| Formula | Space group | Case | Functional | Remark | Result |
|---|---|---|---|---|---|
| amorphous AlF3 | - | ligand transfer F* + B(CH3)3 → CH3* + BF(CH3)2, which hands CH3 to a top Al atom (originally bonded to 5 F), 1.39 nm² cell | RPBE//r2SCAN+rVV10 | not checked against measurements; one site of one small amorphous model | adsorption energy before reaction (negative if bound) 0.27 eV; reaction energy (from the separated reactants to the separated products) 0.24 eV; reaction energy (from the separated reactants to the adsorbed products, before desorption) 0.39 eV; desorption energy of the gaseous product -0.16 eV |
| SiO2 on the polar faces of GaN | - | Si atom (bonded to 1 H at 1.48 Å and 3 O at 1.62 to 1.63 Å; 2.6 Å from the defect's centre; 2.3 Å into the amorphous SiO2 from the interface at the Ga face (0001) of GaN) at an O vacancy (charge +2; 2.5 Å into the amorphous SiO2 from the interface at the Ga face (0001) of GaN) in a stack | r2SCAN ΔSCF on HSE06 geometries | atoms' shifts narrowly missed their lab check; one small model of the interface; a bond of the stack has broken; this charge may be bound only by the small cell; the frozen core made Si's shifts 12% too large in test molecules | core-level Si 2p binding-energy shift (relative to the same atom without the defect) 0.31 eV |
| InGaZnO4 | P2/m | W on In's site next to a vacancy of In, Ga and Zn ordered in rows, charge -1, spin 1/2, on the In site with 6 O at a mean 2.19 Å and the In site with 6 O at a mean 2.19 Å, about C1 symmetry, nucleus: In with 6 O at 2.09 to 2.25 Å, 3.27 Å from the atom with the most spin | PBEsol on HSE06 geometries | sensitive to the k-mesh | quadrupole coupling eQVzz/h of ¹¹⁵In 164 MHz; net spin on the atom (in its Voronoi cell) 0.036 electrons |
| wurtzite aluminum nitride | - | Ga_Al–Zn_Al, charge 0, spin 1/2, about Cs symmetry, nucleus: Ga with 4 N at 1.94 to 1.95 Å, part of the defect, 4.9 Å from the atom with the most spin | DD-PBE0 on HSE06 geometries | the isotropic part lacks core polarization | isotropic ⁶⁹Ga hyperfine coupling a -11.2 MHz; axial ⁶⁹Ga hyperfine coupling b (A∥ = a + 2b) 3.14 MHz |